Calculated properties

According to r²SCAN+rVV10, Be+Si co-substituted rocksalt AlN (cation-site fractions: 8.33% Be, 8.33% Si) (stress-free, Al40Be4Si4N48 SQS supercell, one configuration) has an ECN of N of 5.8 and a mean bond length at N sites of 1.990 Å.
According to DFT-r2SCAN, an O atom (bonded to 4 In; 3.77 Å from the defect) (the lower in coupling of 2 such) at an O vacancy with one H 4.3 Å away (charge -1; as H on metal; the missing O was bonded to 2 In and 1 Ga; the metals nearest to the vacant site are In at 1.8 Å, In at 2.0 Å, In at 2.2 Å, In at 2.3 Å and In at 3.8 Å) in amorphous indium-gallium oxide (2:1 In:Ga) (remark: such values missed their lab check; a learned potential made the glass; it may ionize in a larger cell; metals trap two of the electrons, and in HSE06 such forms are almost never as stable as charge +1) has a C_Q(¹⁷O) of -2.17 MHz and a η (EFG) of 0.63.
At the r²SCAN+rVV10//rev-vdW-DF2 level, the reaction SiIN(C(CH3)(NCH3))(CH3)* → SiN(C(CH3)(NCH3))(CH3)* + I* on Ni/Si-terminated NiSi(010) (axes b < a < c) (remark: not checked against measurements) shows a ΔE_rxn (species adsorbed separately) of -0.32 eV.
According to r²SCAN with half a core hole, an O atom (neighbours Zn at 1.97 Å (which has 4 O), In at 2.10 Å (5 O), Zn at 2.10 Å (4 O), In at 2.33 Å (6 O); 1.61 Å from the defect) at an O vacancy (charge +2; the missing O was bonded to 1 In and 2 Zn; nearest metals Zn at 2.0 Å, Zn at 2.1 Å, In at 2.3 Å, Zn at 3.2 Å and In at 3.6 Å) in amorphous indium-zinc oxide (5:1 In:Zn) (1 eV broadening applied, energy calibrant: measured ZnO peak) (remark: not checked against measurements; a learned potential made the glass) has an oxygen K-edge photoabsorption cross section at peak 1 of 3 of 1.08 Mb, a σ_abs at O K-edge peak 2 of 3 of 0.91 Mb and a σ_abs at the 3rd of 3 O K-edge peaks of 0.76 Mb.
According to ωB97X-D3(BJ), the gas-phase insertion VCl4 + SiF2 → V(SiClF2)Cl3 has an entropy of activation at 298 K with respect to the free reactants (doublet channel, 1 bar standard state) of -139.2 J/(mol K) and a ZPE correction to the doublet barrier height measured from the isolated reactants of 1.6 kJ/mol.
According to r²SCAN ΔSCF, a Ga atom (neighbours O at 1.84, 1.85 and 1.86 Å; H at 1.62 Å; nearest metal Zn at 2.95 Å; 1.62 Å from the defect) at an O vacancy holding one H (charge +1; as H on metal; the missing O was bonded to 1 In, 1 Ga and 1 Zn; nearest metals Ga at 1.9 Å, Zn at 2.2 Å, Zn at 2.7 Å, In at 3.0 Å and Ga at 3.7 Å) in amorphous oxide with a metal composition of In:Ga:Zn = 2:1:2 (remark: not checked against measurements; a learned potential made the glass; without the cell's charged background, about 0.2 eV higher per unit of positive charge) has a Ga 2p core-level binding energy shift relative to the Ga average in the defect-free film of 0.40 eV.
At the B3LYP-D4/C-PCM level, the aqueous SiH2(GeH3)-OH + HF + H3O⁺ reaction (Si–O cleavage, SiGe cluster model) (reactants plus 3 explicit H2O, preformed etchant complex conc. 1 M, associative mechanism) (remark: this method missed its lab check) shows a free energy rise between the two structures that determine the ωB97M-V barrier (25 °C) of 49.6 kJ/mol.
At the r²SCAN+rVV10 level, the reaction Al* + 3 F* + pyridine(g) → Al vacancy + AlF3(py)(g) (py = pyridine) at a top Al atom (originally bonded to 5 F) on AlF3 in amorphous form (surface area of 1.39 nm² per cell) (remark: not checked against measurements; one site of one small amorphous model) shows a ΔE_rxn per atom removed (overall reaction) of 2.38 eV.
At the rev-vdW-DF2 level, the band of the umbrella of CH3 bonded to Si (3 modes per cell) at the reacting site before the step O-SiMe3* + HfCl4 → O-HfCl3* + SiMe3Cl (earlier: SiMe3(NMe2) binds at O-H and loses NMe2 as HNMe2) on α-cristobalite SiO2(101) with 4.9 single silanols per nm² (1.6 nm² cell) (remark: such values missed their lab check in r2SCAN+rVV10) shows a harmonic vibrational frequency (intensity-weighted average) of 1243 cm^-1.
According to CCSD(T) with measured sublimation enthalpies and rev-vdW-DF2's formation energy of the solid, the reaction Ni(dmap)2(g) + Si2H6(g) → NiSi2(s) + Hdmap(g) + CH3N(CH3)CH2C(CH3)O(g) + 3 H2(g) (Hdmap: 1-dimethylamino-2-propanol, dmap: 1-dimethylamino-2-propoxide) has an enthalpy of reaction at 298 K of -1.10 eV.
According to DFT-HSE06, N_i near the a-Al2O3/a-InGaZn4O7 interface (1.7 Å inward from interface 1 in amorphous InGaZn4O7, bonded to 1 Al + 2 O at q = +3 and to 1 O + 3 Zn at q = -1) (remark: one site in one model; its depth differs with its charge) has a total spin magnetic moment (q = +1) of 0.00 μ_B, a shortest interatomic distance from the N atom to a bonded neighbour, O, charge state +1 of 1.398 Å and an IAO charge of the N atom, charge state +1 of -0.24 e.
According to rev-vdW-DF2, CH3(ads) on Ir(111) with an initial acetylacetonate coverage of 1.9 per nm² (1.61 nm² cell, acac: acetylacetonate) has a net Bader charge of the adsorbate of -0.14 e, a ΔΦ (after minus before adsorption) of -0.02 eV and a highest unscaled harmonic adsorbate frequency ω_max of 3017 cm^-1.
At the DD-PBE0 on HSE06 geometries level, a complex of N at the O position and N at the O position in bixbyite O3Y2 (charge -1, spin 1/2, about C2 symmetry, nucleus: Y with 5 O at 2.24 to 2.37 Å and 1 N at 2.28 Å, 2.28 Å from the atom with the most spin, mean of 2 alike) (remark: this charge is never the stable one; the isotropic part lacks core polarization) shows a ⁸⁹Y isotropic hyperfine coupling constant of 4.14 MHz and an anisotropic ⁸⁹Y hyperfine parameter b (A∥ = a + 2b) of -0.30 MHz.
At the DD-RSH-CAM + a hydrogenic model with r²SCAN's band mass level, I at the As position in ordered In0.75Al0.25As (space group No. 215) (alloy with ordered site occupancies) (remark: spin-orbit coupling matters here, and is left out) shows a (2+/+) charge transition level above the VBM of 1.13 eV, a (2+/+) charge transition level below the CBM of 0.02 eV, a (+/0) charge transition level above the VBM of 1.15 eV and a (+/0) charge transition level below the CBM of 0.00 eV.
At the optB88-vdW//rev-vdW-DF2 level, the reaction Ru(EtCp)2* → Ru(EtCp)* + (EtCp)* on Ru(10-15) precovered with 5.9 O per nm² (1.69 nm² cell) (remark: the same calculation in rev-vdW-DF2 missed its lab check on clean surfaces' barriers; the layer rearranges into a higher form than its reference, and a lower one may exist; the search may have missed a lower arrangement of the layer) shows a transition-state energy relative to the gas-phase reactant of -1.86 eV and an ETS(covered) − ETS(clean), both relative to the gas phase of 1.00 eV.
According to rev-vdW-DF2, the band of the bend of OH bonded to two Hf (the 2nd highest in wavenumber of 4 such; one mode per cell) at the reacting site after the step O-H* + O-HfCl3* → (O)2HfCl2* + HCl (earlier: HfCl4 binds at O-H and loses Cl as HCl; one surface proton had also moved) on OH-terminated monoclinic HfO2(001) (7.6 bridging OH nm⁻²) (in-plane cell area of 1.1 nm²) (remark: not checked against measurements; the product may have lower forms) has an infrared intensity per cell for polarization perpendicular to the surface of 33 km/mol.
At the rev-vdW-DF2 level, Nb(CH3)3Cl2(ads) → Nb(CH3)3Cl(ads) + Cl(ads) on NbSi2(10-12) (Si termination, I precoverage 5.2 nm⁻²) (in-plane cell area 1.53 nm²) (remark: this method missed its lab check on clean surfaces' barriers; the surface itself rearranges; the layer rearranges into a higher form than its reference, and a lower one may exist) shows an activation energy from the adsorbed reactant of 1.83 eV and a transition-state energy relative to the gas-phase reactant of 1.18 eV.
According to RPBE//rev-vdW-DF2, the reaction SiH3CH3* → CH3* + SiH3* on Ru/Si-terminated CsCl-type RuSi(110) precovered with 8.2 CH3 per nm² (0.97 nm² cell) (remark: the surface itself rearranges; the layer rearranges into a higher form than its reference, and a lower one may exist; the saddle has no imaginary mode on a rigid slab; the saddle is mainly another motion than the bond's breaking; the reactant is unbound in this method, so this means little) has an activation energy from the adsorbed reactant of 2.55 eV.
According to HISS, a complex of N on a lattice site and O in an interstitial position in Si (total magnetization (μB): 1 for q = 0, 0 for q = -1) (remark: from an extrapolated curve; such barriers missed their lab check, and real ones can be far lower) has a classical hole-capture energy barrier from the crossing of the configuration-coordinate curves, initial charge -1 of 0.71 eV.
At the ωB97M-V//r²SCAN+rVV10 level, adsorbed CH3CO2H on the bare (110) facet of GaSb (undissociated, 0.63 molecules/nm²) (remark: the same calculation in r2SCAN+rVV10 missed its lab check) shows an adsorption energy, negative when adsorption is favourable of -1.01 eV.
At the detailed balance with unit sticking on rev-vdW-DF2 level, adsorbed CH3C(CH3)NH on Al-terminated NiAl(100) (remark: this method missed its lab check on binding energies) shows a log10 of the desorption rate constant in s⁻¹ at 200 °C of -7.4, a log10 of the desorption rate constant in s⁻¹ at 300 °C of -2.9 and a log10 of the desorption rate constant in s⁻¹ at 400 °C of 0.3.
According to r²SCAN+rVV10, a vacuum-separated ZrO2 (100) slab containing 6 cation planes and constructed from the non-centrosymmetric orthorhombic structure (space group Pca2_1) (Y-doped in the outermost cation plane, 2 Zr replaced and 1 O removed per 1×2 cell of 51 Å², no adsorbates, polar axis c) (remark: not checked against measurements; the doped film is only metastable) has an average bond-vector change from doping in cation layer 1, counting from the doped side of 0.85 Å, an average bond-vector change from doping in cation layer 2, counting from the doped side of 0.38 Å, an average bond-vector change from doping in cation layer 3, counting from the doped side of 0.13 Å, an average bond-vector change from doping in cation layer 4, counting from the doped side of 0.03 Å, an average bond-vector change from doping in cation layer 5, counting from the doped side of 0.01 Å and an average bond-vector change from doping in cation layer 6, counting from the doped side of 0.01 Å.
According to rev-vdW-DF2, Si-terminated ZrSi2(021) with one Zr atom 4.3 Å below the surface replaced by Sn (unit-cell axes c < a < b) has a z(Sn) − z(top atoms of clean surface) of -4.30 Å, a displacement Δr of Sn from its nominal lattice site of 0.32 Å, a r(Sn–nearest Si) of 2.72 Å, an atoms-in-molecules (AIM) charge of tin of 0.39 e and a maximum host-atom displacement of 0.25 Å.
According to HSE06 on r²SCAN geometries, α-Ga2O3 (R-3c) containing 2.6×10²¹ cm⁻³ substitutional Hf on Ga sites (6.25% site fraction) (periodically repeated neutral dopants, lattice constants fixed at the undoped r2SCAN values, no SOC) (remark: not checked against measurements) has a zone-folding-corrected Fermi velocity ratio vF(doped)/vF(undoped band) of 0.98, an unfolded spectral weight at the Fermi level of 91 %, a Hf-derived fraction of the band at the Fermi level EF of 4.5 % and a wavefunction weight of the undoped band on the replaced atom at kF of 3.2 %.
At the PBEsol on r²SCAN geometries level, vacancy-mediated Na diffusion in CW2 (space group No. 162) (substituting for W, as a complex with a vacant W site) (remark: not checked against measurements; activation energies built on it missed their lab check) shows an Em (3D) of 3.71 eV and an E_saddle,max (solute hops) − E_min (solute–vacancy pair) of 3.54 eV.
According to DFT-HSE06, a complex of B at the Al position and Li at the Al position in AlN (net charge 0, spin quantum number 1, approx. C1 local symmetry) has a total net spin on aluminum atoms of 0.01 electrons, a total net spin on boron atoms of -0.01 electrons, a total net spin on lithium atoms of 0.06 electrons and a total net spin on nitrogen atoms of 1.95 electrons.
According to r²SCAN+rVV10, ML GaS atop polar ML CuGaP2Se6 (polar layer strained into a √3×√3 on 1×1 coincidence cell at 30° rotation, with both its copper side and its dipole facing GaS) (remark: not checked against measurements) has an interlayer binding energy Eb of 16.86 meV/Å^2, a d_int (distance between the layers' facing atomic planes) of 3.260 Å, an electrostatic potential difference (top vacuum minus bottom vacuum) of 0.309 V and a polar-layer-to-GaS electron transfer per unit area of 2.18 ×10¹² cm⁻².
According to r²SCAN+rVV10 on rescaled r²SCAN geometries, S migration by the interstitial mechanism in WSi2 (space group I4/mmm) (remark: not checked against measurements) has an Em in the (001) plane (w/o ZPE) of 1.05 eV and an activation energy for migration in the (001) plane including r2SCAN zero-point energy of 1.03 eV.
At the r²SCAN on r²SCAN+rVV10 geometries level, an F atom (in F3S; bonded to S; F-S 1.75 Å; one of 2 alike) of reacted SF4 (split into F3S (on Ge) and F (on Si)) on dimerized (100) surface of Si0.5Ge0.5 with (2×1) periodicity and one hydrogen atom adsorbed on each dimer atom (adsorbed at a surface density of 0.82 × 10¹⁴ per cm²) (remark: one random arrangement of the alloy; other products may be lower) shows a ground-state Bader charge of F of -0.66 e, a Q_Bader of F (final state, incl. core-hole charge) of 0.02 e, an adsorbate Bader electron gain in the core-hole state (overstates charge transfer) of 0.27 and an initial-state F 1s CLS range over like atoms (max − min) of 0.24 eV.
At the DFT-HSE06 level, Rh on B's site in zinc-blende BP (space group F-43m) shows a minimum Rh–P interatomic distance in charge state 0 of 2.13 Å, a displacement of Rh from the lattice site in charge state 0 of 0.32 Å, a minimum Rh–P interatomic distance in charge state -1 of 2.15 Å and a displacement of Rh from the lattice site in charge state -1 of 0.30 Å.
According to optB88-vdW on rev-vdW-DF2 geometries, an ordered monolayer of the amine C6H7N (R-NH2 → RNH2*, R = phenyl) on pristine MgO(100) (packing density 3.79 molecules/nm², 2 per supercell) (remark: not checked against measurements) has a monolayer formation energy per molecule from the uncoated substrate and the vapor (negative values favorable) of -1.12 eV.
At the r²SCAN+rVV10 level, initially bare monoclinic WO3(001), after adsorbing 1.8 HBr per nm² (1.08 nm² cell) shows a mean net atomic charge (Bader) of added Br with 1 W neighbours of -0.43 e and a mean Br-W bond length for added bromine bonded to 1 W of 2.494 Å.